crystal	space group	functional	remark	result
Ba₃Sc₂Cr₂As₂O₅	I4/mmm, no. 139	r²SCAN	-	maximum local moment m_max 3.19 μ_B; volume magnetization μ_0M 0.00 T; absolute value of the spin polarization at E_F 0.00 %; ferromagnetic stabilization energy relative to the lowest competing magnetic order -81 meV per magnetic atom
Zr₃₆CoAu₁₇C₁₈	Amm2, no. 38	r²SCAN	-	maximum local moment m_max 1.80 μ_B; volume magnetization μ_0M 0.00 T; absolute value of the spin polarization at E_F 0.00 %; ferromagnetic stabilization energy relative to the lowest competing magnetic order -242 meV per magnetic atom
Co₂HfSi	Fm3̄m, no. 225	r²SCAN	-	maximum local moment m_max 1.18 μ_B; volume magnetization μ_0M 0.45 T; absolute value of the spin polarization at E_F 100 %; ferromagnetic stabilization energy relative to the lowest competing magnetic order 146 meV per magnetic atom
Y₂MnIr₂	Immm, no. 71	r²SCAN	-	maximum local moment m_max 3.87 μ_B; volume magnetization μ_0M 0.00 T; absolute value of the spin polarization at E_F 0.00 %; ferromagnetic stabilization energy relative to the lowest competing magnetic order -79 meV per magnetic atom
MnFe₃N₅	P3m1, no. 156	r²SCAN	the magnetic order is undecided	maximum local moment m_max 2.58 μ_B; volume magnetization μ_0M 0.38 T; absolute value of the spin polarization at E_F 47 %; ferromagnetic stabilization energy relative to the lowest competing magnetic order 0.0 meV per magnetic atom
CaCu5-type LaNi5	P6/mmm	r²SCAN	-	maximum local moment m_max 0.49 μ_B; volume magnetization μ_0M 0.25 T; absolute value of the spin polarization at E_F 56 %; ferromagnetic stabilization energy relative to the lowest competing magnetic order 25 meV per magnetic atom
KMnW₂O₈	P1̄, no. 2	r²SCAN	-	maximum local moment m_max 3.21 μ_B; volume magnetization μ_0M 0.00 T; ferromagnetic stabilization energy relative to the lowest competing magnetic order -11 meV per magnetic atom
Sc₉Al	Amm2, no. 38	r²SCAN	the magnetic order is undecided	maximum local moment m_max 0.46 μ_B; volume magnetization μ_0M 0.25 T; absolute value of the spin polarization at E_F 11 %; ferromagnetic stabilization energy relative to the lowest competing magnetic order 1 meV per magnetic atom
CoNiPt	Imm2, no. 44	r²SCAN	-	maximum local moment m_max 2.12 μ_B; volume magnetization μ_0M 0.97 T; absolute value of the spin polarization at E_F 59 %; ferromagnetic stabilization energy relative to the lowest competing magnetic order 97 meV per magnetic atom
KIr₂O₄	Pmmn, no. 59	r²SCAN	the magnetic order is undecided	maximum local moment m_max 0.25 μ_B; volume magnetization μ_0M 0.05 T; absolute value of the spin polarization at E_F 35 %; ferromagnetic stabilization energy relative to the lowest competing magnetic order 0.0 meV per magnetic atom
TaCo₂Zn	Fm3̄m, no. 225	r²SCAN	-	maximum local moment m_max 1.27 μ_B; volume magnetization μ_0M 0.00 T; absolute value of the spin polarization at E_F 0.00 %; ferromagnetic stabilization energy relative to the lowest competing magnetic order -72 meV per magnetic atom
ThCo3	Cmcm	r²SCAN	-	maximum local moment m_max 1.87 μ_B; volume magnetization μ_0M 0.74 T; absolute value of the spin polarization at E_F 37 %; ferromagnetic stabilization energy relative to the lowest competing magnetic order 23 meV per magnetic atom
CaTi2VSb4	Fmmm	r²SCAN	-	maximum local moment m_max 0.86 μ_B; volume magnetization μ_0M 0.00 T; absolute value of the spin polarization at E_F 0.00 %; ferromagnetic stabilization energy relative to the lowest competing magnetic order -5 meV per magnetic atom
Mn₂Ti₃SnO₁₂	P4̄2₁m, no. 113	r²SCAN	-	maximum local moment m_max 2.50 μ_B; volume magnetization μ_0M 0.00 T; ferromagnetic stabilization energy relative to the lowest competing magnetic order -3 meV per magnetic atom
RbCa2Th2Ti4VO16	P21/c	r²SCAN	-	maximum local moment m_max 1.30 μ_B; volume magnetization μ_0M 0.00 T; ferromagnetic stabilization energy relative to the lowest competing magnetic order -16 meV per magnetic atom
TlGdSe₂	R3̄m, no. 166	r²SCAN	-	maximum local moment m_max 6.99 μ_B; volume magnetization μ_0M 0.00 T; ferromagnetic stabilization energy relative to the lowest competing magnetic order -3 meV per magnetic atom
NdEuNi₄	F4̄3m, no. 216	r²SCAN	4f moments left out	maximum local moment m_max 6.73 μ_B; volume magnetization μ_0M 0.82 T; absolute value of the spin polarization at E_F 40 %; ferromagnetic stabilization energy relative to the lowest competing magnetic order 6 meV per magnetic atom
CoNi₅	P4/mmm, no. 123	r²SCAN	-	maximum local moment m_max 2.00 μ_B; volume magnetization μ_0M 1.01 T; absolute value of the spin polarization at E_F 73 %; ferromagnetic stabilization energy relative to the lowest competing magnetic order 25 meV per magnetic atom
CuMoN₂	P6̄m2, no. 187	r²SCAN	-	maximum local moment m_max 0.20 μ_B; volume magnetization μ_0M 0.17 T; absolute value of the spin polarization at E_F 64 %; ferromagnetic stabilization energy relative to the lowest competing magnetic order 5 meV per magnetic atom
Ti₃Ge₇TcSiF₃₂	Cm, no. 8	r2SCAN+rVV10	the magnetic order is undecided	maximum local moment m_max 3.57 μ_B; volume magnetization μ_0M 0.09 T; ferromagnetic stabilization energy relative to the lowest competing magnetic order 0.0 meV per magnetic atom
Ca₅LaCoGe₅	P2₁/m, no. 11	r²SCAN	-	maximum local moment m_max 1.47 μ_B; volume magnetization μ_0M 0.00 T; absolute value of the spin polarization at E_F 0.00 %; ferromagnetic stabilization energy relative to the lowest competing magnetic order -51 meV per magnetic atom
Sr5EuYAl(BO3)6	P1	r²SCAN	the magnetic order is undecided	maximum local moment m_max 6.76 μ_B; volume magnetization μ_0M 0.21 T; ferromagnetic stabilization energy relative to the lowest competing magnetic order 0.0 meV per magnetic atom
Ba₃₅GdGe₁₆O₄	Pm, no. 6	r²SCAN	-	maximum local moment m_max 7.22 μ_B; volume magnetization μ_0M 0.00 T; ferromagnetic stabilization energy relative to the lowest competing magnetic order -2 meV per magnetic atom
LiCo₃GeO₈	R3̄m, no. 166	r²SCAN	the magnetic order is undecided	maximum local moment m_max 0.53 μ_B; volume magnetization μ_0M 0.18 T; absolute value of the spin polarization at E_F 100 %; ferromagnetic stabilization energy relative to the lowest competing magnetic order 0.0 meV per magnetic atom